At the DFT (PBE) level, P substituting for S (site 3 of 3) in ordered SnS1.5Se0.5 [Imm2] (1 in 12) shows an energy of substitution of 1.96 eV.
At the PET-OMat-S (machine-learned potential) level, P substituting for S (next to 1 Hf and 2 Pt) in HfPtS2Te2 [Pm] (1 in 8) (remark: doubtful: it includes the strain energy of another functional's geometry) shows an energy of substitution of 0.93 eV.
According to PBEsol+D3(BJ), P substituting for Si in ordered Sn0.875Si0.125 [P-43m] (1 in 4) (remark: doubtful: it includes the strain energy of another functional's geometry) has an energy of substitution of 0.19 eV.
According to DFT (r2SCAN), Bi substituting for Hg in MnHg2S3 [I-4m2] (1 in 8) (remark: doubtful: it includes the strain energy of another functional's geometry) has an energy of substitution of 1.11 eV.
According to r2SCAN+D3(BJ)-ATM, vanadium substituting for Ti in hexagonal TiB2 (1 in 8) has an energy of substitution of 1.11 eV.
According to DFT (PBE), Li substituting for Na in NaMo3Se3 [P6_3/m] (1 in 4) (remark: doubtful: it includes the strain energy of another functional's geometry) has an energy of substitution of 0.29 eV.
At the DFT (LDA) level, Hg substituting for In in ordered In0.5Ga0.5Te [P-6m2] (1 in 8) (remark: doubtful: it includes the strain energy of another functional's geometry) shows an energy of substitution of 0.57 eV.
According to DFT (PBEsol), Bi substituting for Co in NiCoO2 [R-3m] (1 in 7) has an energy of substitution of 2.82 eV.
According to MACE-MPA-0 (machine-learned potential), Na substituting for La in LaCu2 [P6/mmm] (1 in 12) has an energy of substitution of 1.64 eV.
At the DFT (PBEsol) level, Ge substituting for Si (next to 4 Ni and 5 Pd) in PdNiSi [Cm] (1 in 9) shows an energy of substitution of 0.81 eV.
At the PBE+D3(BJ) level, Cr substituting for vanadium in WVS3Se [P3m1] (1 in 4) shows an energy of substitution of 0.65 eV.
At the DFT (LDA) level, Sb substituting for Si (site 4 of 5) in ordered Sn0.375Si0.625 [R3m] (under +1.6% of biaxial strain in the (0001) plane, 1 in 20) shows an energy of substitution of 0.20 eV.
At the DFT (PBEsol) level, Sb substituting for Ge (site 2 of 2) in HfZrGe2O8 [C2] (1 in 4) (remark: doubtful: it relaxed to a cell whose proportions differ from the given one's by over 8%) shows an energy of substitution of 2.65 eV.
At the DFT (PBEsol) level, Se substituting for Br in LiH2OBr [Cmcm] (1 in 8) shows an energy of substitution of 2.92 eV.
At the DFT (PBE) level, Al substituting for Zn (site 1 of 2) in ordered Mg0.5Zn0.5O [C2/m] (1 in 9) shows an energy of substitution of -1.71 eV.
According to PET-OMat-S+D3(BJ) (machine-learned potential), In substituting for Cd (next to 3 S and 1 Se) in ordered CdS0.5Se0.5 [P3m1] (1 in 18) has an energy of substitution of 0.41 eV.
According to PET-OMAD-S (machine-learned potential), Au substituting for Mg (next to 8 Mg) in CaMg3 [Fm-3m] (1 in 24) has an energy of substitution of -0.77 eV.
At the MACE-MPA-0 (machine-learned potential) level, N substituting for C (next to 1 Si and 3 Ta) in TaSiC2 [P3m1] (1 in 16) shows an energy of substitution of -1.86 eV.
According to PET-OMAD-S (machine-learned potential), Mo substituting for Nb (next to 6 S) in NbSSe [P-6m2] (1 in 8) (remark: doubtful: it includes the strain energy of another functional's geometry) has an energy of substitution of 0.52 eV.
At the DFT (PBEsol) level, N substituting for O in alpha-Al2O3 [R-3c] (1 in 24) shows an energy of substitution of 5.56 eV.
At the MACE-MPA-0 (machine-learned potential) level, Ga substituting for In in InF3 [R-3c] (1 in 8) shows an energy of substitution of -0.25 eV.
At the DFT (PBEsol) level, Mn substituting for vanadium in VCoNiSi3 [R3m] (1 in 4) shows an energy of substitution of 0.89 eV.
According to DFT (PBEsol), Al substituting for Ge (site 1 of 2) in Ge2STe [Cm] (1 in 18) (remark: doubtful) has an energy of substitution of -0.49 eV.
At the PBE+D3 level, I substituting for Te (site 1 of 6) in BiSb5Te6 [P3m1] (1 in 18) (remark: doubtful: it includes the strain energy of another functional's geometry) shows an energy of substitution of -0.13 eV.